DFT results

We ran HSE06 hybrid DFT on Cr2TiS4 in C2/m and found that its electron effective mass is 0.86 m_e.